DFT results

r2SCAN+rVV10 predicts that triclinic Hg5GaP2O (P-1, No. 2) has a heat of formation of -0.40 eV atom⁻¹.